First-principles data

RuCoGaGe (F-43m), (110) surface, 6.2 Å film
functional: r²SCAN
mean nearest-neighbour (NN) spacing: 2.481 Å
film thickness t from the outermost nuclear positions: 4.604 Å
shortest interatomic distance d_min: 2.411 Å

AuAsTe4 (C2/m, no. 12), (010) surface, 6.3 Å thick film
functional: PET-OMat-S (machine-learned potential)
surface energy: 0.22 J/m^2

Ca3CuIn3Si2 (calcium copper indium silicide) (P31m, no. 157), V_{Si}×, 27 atoms per supercell, pure elements as reference
functional: MACE-MPA-0 (machine-learned potential)
formation enthalpy: 0.49 eV

CaHe2ZrF6 (Fm-3m), neutral Ca vacancy, 40-atom cell, from the pure elements
functional: GGA-PBEsol
remark: doubtful: the cell's symmetry or starting geometry may have kept it from a lower structure
formation enthalpy: 15.37 eV

Ir-Co compound Ir2Co, slab model of the (110) surface, film thickness ~9 Å, {100}-oriented with respect to the parent cubic axes, Fe in place of the outermost Co
functional: GGA-PBEsol
computed band-gap energy: 0.00 eV

GaAl3P2Sb2 (Cm, no. 8), (010) surface, 4.1 Å thick film
functional: AM05
computed minimum direct band gap: 1.895 eV

HfAuN (R-3m)
functional: vdW-DF-C09
remark: doubtful: it includes the strain energy of another functional's geometry
formation enthalpy: -1.30 eV atom⁻¹

Mg-Nb-Ir-Ni compound MgNbIrNi (F-43m, no. 216), Co_{Ir}, site fraction 1/8
functional: AM05
electronic DOS in a window of about ±0.4 eV centered on the Fermi energy: 0.881 states/eV per atom